First-principles data

Calculations on a (11-20) film of MgSe (about 8 Å thick, with Te for the outermost Se) with PW91 yield an electron affinity of 3.45 eV.

With LDA, we obtain for the (100) surface of Ni2GeSi (P21) (13.8 Å film) a DOS near EF (about ±0.2 eV) of 0.400 states/eV per atom.

With PBE, we obtain for the neutral Ti self-interstitial (Tiᵢ) in ZrTiInC (#187) (32-atom cell, μi = μi(pure element)) (remark: doubtful: it includes the strain energy of another functional's geometry) a formation enthalpy of 4.87 eV.

With PBEsol, we obtain for the (100) surface of ScInN2 (C2/m) (4.8 Å film) a mean NN distance of 2.095 Å, a z_max − z_min of the slab's atomic positions of 3.198 Å and a shortest interatomic distance d_min of 2.043 Å.

With LDA, we obtain for a Sn₂CGe(112̄0) slab (#160) (5.8 Å slab) a γ_surf of 0.49 J m⁻².

With r²SCAN, we obtain for the neutral H interstitial (Hᵢ) in NiAl₇ (#12) (32-atom cell, μi = μi(pure element)) (remark: doubtful: it includes the strain energy of another functional's geometry) a formation enthalpy of 0.68 eV.

Calculations on orthorhombic NiGe (Pnma) with LDA (remark: doubtful: it includes the strain energy of another functional's geometry) yield an E_form of -0.30 eV/atom.

Calculations on a (001) film of MgS (about 10 Å thick, with Sr for the outermost Mg) with PBEsol (remark: doubtful) yield an electron affinity of 2.69 eV.

Calculations on the (11-20) surface of Mg2NiZnSn2 (R3m) (4.4 Å film) with PET-OMat-S (machine-learned potential) yield a γ_surf of 0.74 J m⁻².

Calculations on ErTlSeTe (#160) with MACE-MPA-0 (machine-learned potential) yield a Voigt–Reuss–Hill shear modulus of 19.90 GPa, an E_Hill of 49.88 GPa, a single-crystal elastic constant C11 of 62.64 GPa, a single-crystal elastic constant C12 of 16.08 GPa, a single-crystal elastic constant C13 of 22.18 GPa and a single-crystal elastic constant C33 of 56.98 GPa.

Calculations on CsRb₃H₄ (#221) with PBEsol yield an electron effective mass m* of 0.47 m0.

Measurements on bulk Si3N4 (amorphous) find a band gap of 5.0 eV (298 K). Calculations on the (0001) surface of β-Si3N4 (P63/m) (5.9 Å film) with PBE0@PBE yield a theoretical energy gap of 4.37 eV.

Calculations on a neutral Ni-on-Si antisite defect (Ni(Si)) in ScNi₂Si₂ (#139) (supercell size: 25 atoms) with PBE (remark: doubtful: the average over energy may be far from the value at the Fermi level itself, and can even change the other way) yield a DOS near EF (about ±0.4 eV) of 0.681 states/eV per atom.

Calculations on substitutional K on the Rb site in RbMo3Te3 (No. 176) (1 in 4) with PBEsol yield an energy of substitution of 0.08 eV.

Calculations on a nanosheet of BiSb₃S₆ with PBE (remark: doubtful) yield an electron affinity of 4.43 eV.

With r²SCAN, we obtain for a neutral Ag-site vacancy (V(Ag)) in Na₃Ag₂Cl₅ (#71) (supercell size: 30 atoms) a max. atomic spin moment ms of 0.133 μB.

With PBE, we obtain for a B2 CoAl(110) slab (9.9 Å slab) (remark: doubtful: it includes the strain energy of another functional's geometry) a γ_surf of 2.09 J m⁻².

With LDA, we obtain for a CuAl2-type FeSn₂(101) slab (6.1 Å slab) (remark: not the ground state) a magnetic moment of 0.60 Bohr magnetons per atom.

With PBE, we obtain for a D019 MoCo₃(0001) slab (6.1 Å slab) a magnetic moment of 0.46 Bohr magnetons per atom.

Calculations on a film, in (001) orientation, of ZrC (~12 Å thick) with PBEsol yield a WF of 4.17 eV.

Calculations on K2WBrCl5 (I4mm) with r²SCAN yield an average volume per atom of 26.9 Å³ per atom.

Calculations on a Sc-on-Hf substitution (Sc(Hf)) in HfZr (#166) (25% Sc-doped) with r²SCAN yield a DOS near EF (about ±0.4 eV) of 1.409 states/eV per atom.

With PET-MAD-S 1.6 (machine-learned potential), we obtain for In₂BSb₃ (#44) an average volume per atom of 28.3 Å³ per atom.

With SevenNet-l3i5 (machine-learned potential), we obtain for Sn₃Si (#122) an E_form of 0.19 eV/atom.

With PET-OMat-S (machine-learned potential), we obtain for the (010) surface of Hf4CN (Cmmm) (15.2 Å film) a γ_surf of 1.76 J m⁻².

With PBEsol, we obtain for a vanadium-on-W substitution in ZnWO₄ (#216) (25% V-doped) a unit-cell edge length a of 8.468 Å, a doped-site bond distance d_avg, averaged over the 4 nearest neighbours of 1.702 Å and a volumetric strain based on volume per atom of -1.921 %.

Calculations on a MgCdSe₂(010) slab (#31) (8.5 Å slab) with PBE yield an electron affinity of 3.96 eV.

With LDA, we obtain for a Zn-on-Al substitution (Zn(Al)) in NiAl (#166) (1 in every 16 substituted) (remark: doubtful: it includes the strain energy of another functional's geometry) an energy of substitution of 0.45 eV.

Calculations on a nanosheet of Tl₂Ti₂AsPSe₁₀ (#8) (2-layer slab) with r²SCAN+rVV10 yield an electron affinity of 4.86 eV.

With PBEsol, we obtain for a MoWN₂(112̄0) slab (#187) (5.7 Å slab) a γ_surf of 2.15 J m⁻².

Calculations on I substituting for S in TaSnS2 (P63/mmc) (1 in 16) with r²SCAN+SOC (remark: doubtful) yield a DOS near EF (about ±0.4 eV) of 0.240 states/eV per atom.

Calculations on the (11-20) surface of Hf4CN3 (R-3m) (4.8 Å film) with PBEsol yield a WF of 3.65 eV.